First-principles data

formula	case	theory	remark	enthalpy minus the summed enthalpies of the isolated reactants, all at 298 K [kJ mol⁻¹]
reactant complex of the gas-phase ligand exchange Cu(acac)2 + Zn(C2H5)2 → Cu(C2H5)(acac) + Zn(C2H5)(acac)	doublet; acac: acetylacetonate	ωB97M-V//ωB97X-D3(BJ)	not checked against measurements	-68.8
pre-reaction complex of the gas-phase ligand exchange Ga(CH$_{3}$)$_{3}$ + Zn(C$_{2}$H$_{5}$)$_{2}$ → Ga(C$_{2}$H$_{5}$)(CH$_{3}$)$_{2}$ + Zn(C$_{2}$H$_{5}$)(CH$_{3}$)	spin singlet	ωB97M-V//ωB97X-D3(BJ)	not checked against measurements	-27.3
product complex for the gas-phase ligand-exchange reaction Ga(CH$_{3}$)$_{3}$ + SiH$_{2}$Cl$_{2}$ → Ga(CH$_{3}$)$_{2}$Cl + SiH$_{2}$ClCH$_{3}$	spin singlet	PBE0-D3(BJ)//ωB97X-D3(BJ)	not checked against measurements	-96.9
product complex for the gas-phase ligand-exchange reaction Al(C$_{2}$H$_{5}$)$_{3}$ + SiH$_{2}$Cl$_{2}$ → Al(C$_{2}$H$_{5}$)$_{2}$Cl + SiH$_{2}$ClCH$_{2}$CH$_{3}$	spin singlet	r2SCAN-D4//ωB97X-D3(BJ)	not checked against measurements	-137.7
pre-reaction complex of the gas-phase ligand exchange MoOF$_{4}$ + Al(CH$_{3}$)$_{3}$ → MoO(CH$_{3}$)F$_{3}$ + Al(CH$_{3}$)$_{2}$F	spin singlet	PBE0-D3(BJ)//ωB97X-D3(BJ)	not checked against measurements	-23.0
reactant complex of the gas-phase oxidative addition RhCp + NH3 → RhH(NH2)Cp	triplet electronic state	PW6B95-D3(BJ)//ωB97X-D3(BJ)	not checked against measurements	-97.3
pre-reaction complex of the gas-phase ligand exchange CuCl + Zn(C$_{2}$H$_{5}$)$_{2}$ → Cu(C$_{2}$H$_{5}$) + Zn(C$_{2}$H$_{5}$)Cl	spin singlet	PW6B95-D3(BJ)//ωB97X-D3(BJ)	not checked against measurements	-131.2
the product complex of the gas-phase reaction Si(CH3)3(N(CH3)2) + HOSiH2OSiH2OH → Si(CH3)3(OSiH2OSiH2OH) + HN(CH3)2	singlet; path: proton relay through the neighboring OH; second reactant: a molecular model of a pair of neighbouring silanols; surface modeled: silica	r2SCAN-D4//ωB97X-D3(BJ)	not checked against measurements	-129.7
reactant complex of the gas-phase abstraction Co(tmeda)Cl2 + SiH3 → Co(tmeda)Cl + SiH3Cl	triplet; tmeda: tetramethylethylenediamine	r2SCAN-D4//ωB97X-D3(BJ)	not checked against measurements; spin-contaminated	-108.1
product complex for the gas-phase ligand-exchange reaction TiBr$_{4}$ + Al(C$_{2}$H$_{5}$)$_{3}$ → Ti(C$_{2}$H$_{5}$)Br$_{3}$ + Al(C$_{2}$H$_{5}$)$_{2}$Br	spin singlet	PBE0-D3(BJ)//ωB97X-D3(BJ)	not checked against measurements	-94.3
reactant complex of the gas-phase insertion Si(CH3)3(N(CH3)2) + SiCl2 → CH3N(CH3)Si(CH3)2SiCl2CH3	spin singlet	r2SCAN-D4//ωB97X-D3(BJ)	not checked against measurements	-99.7
the reactant complex of the gas-phase reaction MoCl5 + Si(NH2)(OSiH3)3 → Mo(NH2)Cl4 + SiCl(OSiH3)3	doublet; second reactant: a molecular model of an amino group on oxide; surface modeled: silicon oxynitride	PW6B95-D3(BJ)//ωB97X-D3(BJ)	not checked against measurements	-109.0
intermediate of the gas-phase reaction SiCl(CH3)3 + Si(CH3)(OSiH3)3 → Si(CH3)4 + SiCl(OSiH3)3	singlet, whose only reacting bonds are the old Si-C and the new Si-C; second reactant: a molecular model of a methyl; surface modeled: a low-k organosilicate	r2SCAN-D4//ωB97X-D3(BJ)	not checked against measurements	179.4
the reactant complex of the gas-phase ligand exchange MoO2I2 + Al(CH3)2Cl → MoO2ClI + Al(CH3)2I	singlet	r2SCAN-D4//ωB97X-D3(BJ)	not checked against measurements	-79.7
the product complex of the gas-phase ligand exchange SiH2Cl2 + Al(CH3)3 → SiHCl2CH3 + AlH(CH3)2	singlet	r2SCAN-D4//ωB97X-D3(BJ)	not checked against measurements	-47.8
reactant complex of the gas-phase reaction Ru(dmbd)(CO)2 + cyclo[NHSiH2NHSiH2] → RuH(cyclo[NSiH2NHSiH2])(dmbd)(CO)2	singlet; second reactant: a molecular model of a silazane ring of two Si; surface modeled: silicon nitride; dmbd: 2,3-dimethylbutadiene	PBE0-D3(BJ)//ωB97X-D3(BJ)	not checked against measurements; a structure keeps a stray imaginary mode	-127.4
reactant complex (RC) for HfCl$_{4}$ + SiH(OSiH$_{3}$)$_{3}$ → HfHCl$_{3}$ + SiCl(OSiH$_{3}$)$_{3}$ in the gas phase	singlet; second reactant: a molecular model of a hydride; surface modeled: silica	ωB97M-V//ωB97X-D3(BJ)	not checked against measurements	-54.1
precursor complex for the gas-phase MoCl$_{5}$ + SiH$_{2}$ → Mo(SiH$_{2}$Cl)Cl$_{4}$ insertion	S = 1/2	ωB97M-V//ωB97X-D3(BJ)	not checked against measurements	-127.6
the product complex of the gas-phase reaction Si(OCH3)3(CH2CH2CH3) + SiF(OH)(OSiH3)2 → Si(OCH3)2(CH2CH2CH3)(OSiF(OSiH3)2) + CH3OH	singlet; second reactant: a molecular model of a silanol beside a fluoride; surface modeled: silica	ωB97M-V//ωB97X-D3(BJ)	not checked against measurements	-75.3
product complex of the gas-phase protolysis Rh(MeCp)(chd) + HCl → Rh(chd)Cl + MeCpH	singlet; MeCpH: 1-methylcyclopentadiene, chd: 1,3-cyclohexadiene	PW6B95-D3(BJ)//ωB97X-D3(BJ)	not checked against measurements	-10.4
product complex for the gas-phase ligand-exchange reaction SiCl(CH$_{3}$)$_{3}$ + AlH$_{3}$ → SiH(CH$_{3}$)$_{3}$ + AlH$_{2}$Cl	spin singlet	PBE0-D3(BJ)//ωB97X-D3(BJ)	not checked against measurements	-97.4
product-complex minimum on the gas-phase potential energy surface for the protolysis Pt(CH$_{2}$CHCH$_{2}$)$_{2}$ + HCOOH → Pt(CH$_{2}$CHCH$_{2}$)(HCOO) + CH$_{3}$CHCH$_{2}$	spin singlet	r2SCAN-D4//ωB97X-D3(BJ)	not checked against measurements	-71.0
the reactant complex of the gas-phase oxidative addition RhCp + SiH2Cl2 → RhH(SiHCl2)Cp	triplet	PBE0-D3(BJ)//ωB97X-D3(BJ)	not checked against measurements	-74.4
reactant complex of the gas-phase oxidative addition RhCp + CH3CH2I → Rh(C2H5)CpI	triplet electronic state	r2SCAN-D4//ωB97X-D3(BJ)	not checked against measurements	-116.2